Compound  Symmetry  Method  Result
tetragonal TaAgAu4  P4/mmm, tetragonal  r²SCAN  unscreened plasma energy of free electrons 6.01 eV; least unscreened plasma energy over polarisations 4.69 eV; lowest plasmon 11.17 eV; plasmonic quality −ε1/ε2 at 633 nm 1.0; sunlight absorbed by an opaque piece 31 %; daylight through a 10 nm film 35 %
hexagonal Zr5Pb3P  P6_3/mcm, hexagonal  r²SCAN  unscreened plasma energy of free electrons 2.54 eV; least unscreened plasma energy over polarisations 2.20 eV; lowest plasmon 16.54 eV; sunlight absorbed by an opaque piece 48 %; daylight through a 10 nm film 23 %; width of hyperbolic range 0.00 eV
AgRuO3  Pmmm  r²SCAN  unscreened plasma energy of free electrons 2.94 eV; least unscreened plasma energy over polarisations 2.64 eV; lowest plasmon 9.84 eV; plasmonic quality −ε1/ε2 at 633 nm 0.43; sunlight absorbed by an opaque piece 59 %; daylight through a 10 nm film 55 %
cubic Sr6In2O  Fm-3m, cubic  r²SCAN  unscreened plasma energy of free electrons 2.44 eV; lowest plasmon 7.97 eV; plasmonic quality −ε1/ε2 at 633 nm 0.01; sunlight absorbed by an opaque piece 54 %; daylight through a 10 nm film 39 %; mean interband ε2 from 800 to 2500 nm 11
Y8GeAs4S3  R-3m  r²SCAN  unscreened plasma energy of free electrons 3.68 eV; lowest plasmon 16.59 eV; sunlight absorbed by an opaque piece 64 %; daylight through a 10 nm film 55 %; width of hyperbolic range 0.00 eV; mean interband ε2 from 800 to 2500 nm 4.1
cubic ZrIrPdSn  F-43m, cubic  r²SCAN  unscreened plasma energy of free electrons 4.13 eV; lowest plasmon 14.40 eV; sunlight absorbed by an opaque piece 50 %; daylight through a 10 nm film 25 %; mean interband ε2 from 800 to 2500 nm 20
orthorhombic VMo2B2  Cmmm, orthorhombic  r²SCAN  unscreened plasma energy of free electrons 5.00 eV; least unscreened plasma energy over polarisations 4.25 eV; lowest plasmon 11.26 eV; sunlight absorbed by an opaque piece 41 %; daylight through a 10 nm film 22 %; width of hyperbolic range 0.00 eV
triclinic ZnGa6Sn  P-1, triclinic  r²SCAN  unscreened plasma energy of free electrons 9.70 eV; least unscreened plasma energy over polarisations 8.52 eV; lowest plasmon 13.53 eV; plasmonic quality −ε1/ε2 at 633 nm 0.77; sunlight absorbed by an opaque piece 16 %; daylight through a 10 nm film 9 %
orthorhombic Ca4Pd  Ibam, orthorhombic  r²SCAN  unscreened plasma energy of free electrons 3.24 eV; least unscreened plasma energy over polarisations 2.77 eV; lowest plasmon 8.51 eV; plasmonic quality −ε1/ε2 at 633 nm 2.4; sunlight absorbed by an opaque piece 26 %; daylight through a 10 nm film 67 %
hexagonal La2RuRh3  P6_3/mmc, hexagonal  r²SCAN  unscreened plasma energy of free electrons 3.11 eV; least unscreened plasma energy over polarisations 2.25 eV; lowest plasmon 10.51 eV; sunlight absorbed by an opaque piece 37 %; daylight through a 10 nm film 14 %; width of hyperbolic range 0.00 eV
monoclinic Rh2CuZn6  C2/m, monoclinic  r²SCAN  unscreened plasma energy of free electrons 5.71 eV; least unscreened plasma energy over polarisations 4.89 eV; lowest plasmon 14.64 eV; plasmonic quality −ε1/ε2 at 633 nm 0.30; sunlight absorbed by an opaque piece 35 %; daylight through a 10 nm film 27 %
monoclinic Ni2SiP  P2_1/c, monoclinic  r²SCAN  unscreened plasma energy of free electrons 4.84 eV; least unscreened plasma energy over polarisations 4.64 eV; lowest plasmon 20.75 eV; plasmonic quality −ε1/ε2 at 633 nm 0.01; sunlight absorbed by an opaque piece 42 %; daylight through a 10 nm film 32 %